Computed values

HfTaFe4 [P63mc], -0.75% biaxial strain in the (0001) plane by GGA-PBE -> out-of-plane strain ε$_{⊥}$ for the (0001) orientation 0.479 %